Simulation summary

| crystal | system | theory | remark | result |
|---|---|---|---|---|
| H loss from cyclo[C(CH)CCCHCH(O)]* to the surface, giving cyclo[C(CH)CCCCH(O)]* + H*, on Ir(100) | - | r2SCAN+rVV10//rev-vdW-DF2 | the same calculation in rev-vdW-DF2 missed its lab check | reaction barrier measured from the adsorbed reactant 0.93 eV |
| Ru(tmm)(CO)₃* → Ru(CO)₃* + tmm* on Ru(10-15) with 11.8 H per nm² preadsorbed | 1.69 nm² cell, tmm: trimethylenemethane | rev-vdW-DF2 | this method missed its lab check on clean surfaces' barriers; a ligand is bound by another atom than usual | reaction barrier measured from the adsorbed reactant 0.80 eV |
| H₂* → 2H* step on Rh(211) precovered with hexafluoroacetylacetonate (hfac) at 2.2 per nm² | 1.78 nm² cell, hfac: hexafluoroacetylacetonate | optB88-vdW//rev-vdW-DF2 | the same calculation in rev-vdW-DF2 missed its lab check on clean surfaces' barriers; it may split as it lands; the search may have missed a lower arrangement of the layer | reaction barrier measured from the adsorbed reactant 0.05 eV |
| SiH(CH₃)₃* dissociation into SiH(CH₃)₂* and CH₃* on Cl-precovered Mo(110) (8.0 Cl/nm²) | 1.12 nm² cell | r2SCAN+rVV10//rev-vdW-DF2 | the same calculation in rev-vdW-DF2 missed its lab check on clean surfaces' barriers; the barrier may be too high, as the path starts above the reactants' lowest state; the layer rearranges into a higher form than its reference, and a lower one may exist | reaction barrier measured from the adsorbed reactant 2.37 eV; energy of the activated complex relative to the reactant in the gas phase 1.98 eV; change in apparent activation energy relative to the clean surface, both measured from the gas phase 1.91 eV |
| the reaction AlH(N(CH3)2)2* → AlH(N(CH3)2)* + N(CH3)2* on Al-terminated D023-ZrAl3(110) | - | r2SCAN+rVV10//rev-vdW-DF2 | the same calculation in rev-vdW-DF2 missed its lab check | reaction barrier measured from the adsorbed reactant 0.99 eV; energy of the activated complex relative to the reactant in the gas phase -2.31 eV |
| decomposition of Si₂Cl₆* into SiCl₂SiCl₃* and Cl* over Si-terminated C54 TiSi₂(111) with C₆H₆ preadsorbed at 1.7 × 10¹⁴ cm⁻² | 1.82 nm² cell | RPBE//rev-vdW-DF2 | the reactant is unbound in this method, so this means little | reaction barrier measured from the adsorbed reactant 0.80 eV |
| surface reaction Al(CH₂CHCH₂)(CH₃)₂_ads → Al(CH₃)₂_ads + CH₂CHCH₂_ads on Ni₂Al₃(10-11), Al termination | - | rev-vdW-DF2 | this method missed its lab check | reaction barrier measured from the adsorbed reactant 0.14 eV; energy of the activated complex relative to the reactant in the gas phase -2.09 eV |
| reaction Co(iPr-amd)2* → Co(CH3CH(CH3)NC(CH3)NC(CH3)CH3)(iPr-amd)* + H* on Co/Si-terminated CoSi(100) precovered with 0.6 iPr-amd per nm² | 1.56 nm² cell, iPr-amd: N,N'-diisopropylacetamidinate | r2SCAN+rVV10//rev-vdW-DF2 | the same calculation in rev-vdW-DF2 missed its lab check on clean surfaces' barriers; the energy of spin polarization is rev-vdW-DF2's; an adsorbed state may be short-lived; DFT didn't follow the whole path; the slab's lower magnetic state isn't used; may be off by tenths of an eV, from the treatment of spin; may be bound too weakly, as this method favours another spin | reaction barrier measured from the adsorbed reactant 1.58 eV |
| reaction NiCp(NO)* → Ni(Cp)* + NO* on Al/Ni-terminated NiAl(110) precovered with 12.8 Al per nm² | 0.94 nm² cell | r2SCAN+rVV10//rev-vdW-DF2 | the same calculation in rev-vdW-DF2 missed its lab check on clean surfaces' barriers; the surface itself rearranges | reaction barrier measured from the adsorbed reactant 0.80 eV; energy of the activated complex relative to the reactant in the gas phase -2.65 eV |
| reaction Si2Cl6* → 2 SiCl3* on Si-terminated IrSi(011) (axes b < a < c) precovered with 5.1 F per nm² | 1.57 nm² cell | rev-vdW-DF2 | this method missed its lab check on clean surfaces' barriers; only an estimate, as no saddle converged | reaction barrier measured from the adsorbed reactant 2.46 eV; energy of the activated complex relative to the reactant in the gas phase 1.93 eV |
| loss of a C atom from CNH₂* to the Al/Ru-terminated RuAl(110) surface, leaving NH₂* + C* | - | optB88-vdW//rev-vdW-DF2 | the same calculation in rev-vdW-DF2 missed its lab check | reaction barrier measured from the adsorbed reactant 1.19 eV |
| AlH₂I* → AlH₂* + I* on Al/Cu-terminated θ-CuAl₂(101) | - | r2SCAN+rVV10//rev-vdW-DF2 | the same calculation in rev-vdW-DF2 missed its lab check; the saddle has no imaginary mode on a rigid slab; the top lies below the separated reactants or products | reaction barrier measured from the adsorbed reactant -0.10 eV; energy of the activated complex relative to the reactant in the gas phase -1.92 eV |
| the reaction CHOH* → HCO* + H* on Al/Cu-terminated η2-CuAl(001) (axes b < c < a) | - | r2SCAN+rVV10//rev-vdW-DF2 | the same calculation in rev-vdW-DF2 missed its lab check | reaction barrier measured from the adsorbed reactant 0.73 eV |